Computed values

According to rev-vdW-DF2, CHCCHC(a) → CCHCC(a) + H(a) on the Ir(100) facet (remark: not checked against measurements) has a reaction energy E_rxn, non-interacting separate adsorbates of 0.35 eV.